First-principles data

In<sub>8</sub>Al (100) (I4/mmm), film thickness 5.1 Å by HISS -> density of states within about 0.2 eV of the Fermi energy 0.502 states/eV per atom
MgRu<sub>2</sub>Al<sub>3</sub> (P4/mmm) by LDA -> density of states within about 0.2 eV of the Fermi energy 0.218 states/eV per atom
SrMgPdAg (11-20) (R3m), film thickness 9.2 Å by HSE06 (remark: doubtful) -> density of states within about 0.2 eV of the Fermi energy 0.412 states/eV per atom
Ti<sub>3</sub>Ru<sub>4</sub>Al, slab cut parallel to the (100) plane, ~9 Å thick ({110} of the parent cubic lattice) by r²SCAN -> density of states within about 0.2 eV of the Fermi energy 0.607 states/eV per atom
ScNbGe (001) (P4/nmm), film thickness 14.8 Å by PBEsol -> density of states within about 0.2 eV of the Fermi energy 0.899 states/eV per atom
Pd2NiAu3Sn6 (C2/m), (110) surface, 8.1 Å film by WC -> density of states within about 0.2 eV of the Fermi energy 0.538 states/eV per atom
CaBi, (10-10) film, about 13 Å thick by WC (remark: doubtful) -> density of states within about 0.2 eV of the Fermi energy 0.333 states/eV per atom
Ta<sub>4</sub>Ga<sub>2</sub>C (100) (Pbam), film thickness 3.6 Å by r²SCAN -> density of states within about 0.2 eV of the Fermi energy 1.105 states/eV per atom
Mg<sub>4</sub>CuO<sub>5</sub> (I4/mmm) by r2SCAN+D4 -> density of states within about 0.2 eV of the Fermi energy 0.097 states/eV per atom, spin polarization ratio near the Fermi energy -96.17 %, maximum atom-resolved spin moment 0.650 μ_B
FeB-type TiSi (Pnma), (110) surface, 4.7 Å film by vdW-DF-cx -> density of states within about 0.2 eV of the Fermi energy 0.875 states/eV per atom
Y<sub>3</sub>Cu<sub>2</sub>In<sub>3</sub> (P-62m) by PBEsol -> density of states within about 0.2 eV of the Fermi energy 0.593 states/eV per atom, G<sub>VRH</sub> 35.73 GPa, VRH-averaged elastic modulus E 92.34 GPa, single-crystal elastic constant C11 118.5 GPa, single-crystal elastic constant C12 55.06 GPa, single-crystal elastic constant C13 59.73 GPa
PdNi4, (110) film, about 9 Å thick ({100} on the underlying cubic axes), with Au for the outermost Pd by r²SCAN -> density of states within about 0.2 eV of the Fermi energy 1.193 states/eV per atom, spin polarization ratio near the Fermi energy -75.45 %, maximum atom-resolved spin moment 0.790 μ_B